{"compound": "free-standing (011) slab of monoclinic (P21/c) ZrO₂ with 8 cation layers", "system": "surface excess of 3 O per 38 Å² on each side, as peroxo species", "method": "r2SCAN+rVV10", "remark": "not checked against measurements", "mean cation Bader charge Q_B in cation layer 1 from the surface, averaged over the upper and lower faces [e]": 2.61, "mean cation Bader charge Q_B in cation layer 2 from the surface, averaged over the upper and lower faces [e]": 2.64, "mean cation Bader charge Q_B in cation layer 3 from the surface, averaged over the upper and lower faces [e]": 2.68, "mean cation Bader charge Q_B in cation layer 4 from the surface, averaged over the upper and lower faces [e]": 2.67}
{"compound": "free-standing (110) slab of monoclinic (P21/c) Hf₀.₅Zr₀.₅O₂ with 3 cation layers", "system": "clean surfaces, Hf and Zr occupying alternate lattice planes", "method": "r2SCAN+rVV10", "remark": "not checked against measurements; it may have no barrier to the lower form; only metastable", "average cation Bader charge in cation layer 1 (counted from the surface with the higher vacuum level) [e]": 2.59, "average cation Bader charge in cation layer 2 (counted from the surface with the higher vacuum level) [e]": 2.64, "average cation Bader charge in cation layer 3 (counted from the surface with the higher vacuum level) [e]": 2.58}
{"compound": "free-standing (001) slab of monoclinic (P21/c) HfO₂ with 6 cation layers", "system": "NH₃ coverage of 1 per 26 Å² on each side", "method": "r2SCAN+rVV10", "remark": "not checked against measurements; sensitive to the arrangement of H", "average cation Bader charge in cation layer 1 (counted from the surface with the higher vacuum level) [e]": 2.60, "average cation Bader charge in cation layer 2 (counted from the surface with the higher vacuum level) [e]": 2.65, "average cation Bader charge in cation layer 3 (counted from the surface with the higher vacuum level) [e]": 2.65, "average cation Bader charge in cation layer 4 (counted from the surface with the higher vacuum level) [e]": 2.65, "average cation Bader charge in cation layer 5 (counted from the surface with the higher vacuum level) [e]": 2.65, "average cation Bader charge in cation layer 6 (counted from the surface with the higher vacuum level) [e]": 2.61}